Computed values

When an In atom (neighbours O at 2.07, 2.07, 2.10, 2.13 and 2.30 Å; nearest metal Zn at 2.82 Å; 2.6 Å from the defect) at an O vacancy holding one H (charge 0; as H on metal; the missing O was bonded to 2 In, 1 Ga and 1 Zn; nearest metals Zn at 2.0 Å, Ga at 2.2 Å, In at 2.6 Å, In at 2.9 Å and Ga at 3.2 Å) in amorphous InGaZnO$_{4}$ with a low mass density of 4.75 g cm⁻³ is calculated with DFT (r2SCAN) (remark: not checked against measurements; a learned potential made the glass; this method's Ga and In couplings were 30 to 70% too small in two measured radicals; the isotropic part lacks core polarization; this form is never the stable one in HSE06), the isotropic ¹¹⁵In hyperfine coupling is 346 MHz, the principal ¹¹⁵In hyperfine value (smallest in size) is 339 MHz, the principal ¹¹⁵In hyperfine value (middle in size) is 340 MHz and the principal ¹¹⁵In hyperfine value (largest in size) is 359 MHz.